With B3LYP-D4/C-PCM, we obtain for the first transition state in the aqueous cleavage of the Si-O bond of SiF2-O in the ring SiF2O(SiH2O)3 (a cluster model of SiO2) by water (helped by H3PO4) (3 further explicit waters, etchant at 1 mol/L, associative path; at this point: Si-O forms) a length of the Si–O bond to the leaving group of 1.619 Å, an imaginary frequency magnitude of 104 cm^-1, a Si···O distance for the bond being formed of 2.209 Å and an angle of the bond being formed to the leaving-group bond of 82 deg.
Calculations on the reaction CH3* + H* → CH4(g) (recombinative desorption) at two top atoms that surface each other across a trough (Si-CH3 and Si-H) on H/Si(110) surface, H-covered everywhere but the reaction site (1.25 nm² cell) with HSE06-D3(BJ)//r2SCAN+rVV10 (remark: not checked against measurements) yield an E_rxn to fully separated products of 2.00 eV, a ΔE_rxn (adsorbed products, before desorption) of 1.87 eV and a ΔE_des of the gaseous product of 0.13 eV.
With r2SCAN, we obtain for the B interstitial (B_i) in CoAl [Pm-3m] (most stable site, B next to 2 Co and 4 Al) (remark: run without spin, though r2SCAN would give the crystal moments) a shortest B-Co interatomic distance of 1.72 Å, a shortest B-Al interatomic distance of 2.10 Å and a distance from B to the nearest ideal Co lattice site of 1.41 Å.
With LAK, we obtain for TaRhP [Pnma] (r2SCAN structure, axes b < a < c) an average Fermi velocity of 3.38 ×10⁵ m/s.
With transition-state theory on optB88-vdW//r2SCAN+rVV10, we obtain for the reaction HfCp2Me2 → Hf(C5H5)2Me* + Me* (HfCp2Me2 = bis(cyclopentadienyl)dimethylhafnium) at a full inhibitor layer of (dimethylamino)trimethylsilane (bound by SiMe3(NMe2) → SiC5H14N* + ½ H2; 2.0 per nm²) on bare tungsten(110) (1.48 nm² cell, gas at 10 Pa) (remark: not checked against measurements; a product has no bond to the surface, and might desorb; the inhibitors move aside, over an unknown barrier; with estimated vibrations) a common logarithm of the rate coefficient for the reverse process (per second) at 250 °C of 1.8.
Calculations on Al boundary self-diffusion along the Σ5 (210)[001] symmetrical tilt GB in fcc Al with PBEsol (remark: the same calculation in r2SCAN missed its lab check) yield a [001] diffusion activation energy, migration plus any defect formation of 0.51 eV and a [1-20] diffusion activation energy, migration plus any defect formation of 0.70 eV.
With B2GP-PLYP-D3(BJ)//ωB97X-D3(BJ), we obtain for the gas-phase dissociative ionization e⁻ + GeH2(NMe2) → GeH(NMe2) + H⁺ + 2 e⁻ (remark: not checked against measurements) a reaction threshold energy from thermochemistry at 0 K of 15.20 eV.
Calculations on the aqueous cleavage of the Ge-O bond of GeH2(SiH3)-OH (a cluster model of SiGe) by F⁻ (3 further explicit waters, etchant at 1 mol/L, associative path) with ωB97M-V/SMD//B3LYP-D4 (remark: this method missed its lab check; rough, as its top isn't a saddle) yield an activation free energy at 25 °C (largest rise from the reactants or any earlier minimum) of 84.1 kJ mol⁻¹, a lg(k/s⁻¹) per bond from Eyring theory at 25 °C and c(etchant) = 1 mol/L of -1.9 and a log_10 of the per-bond second-order Eyring rate constant (M⁻¹ s⁻¹) at 25 °C in the dilute limit of -1.9.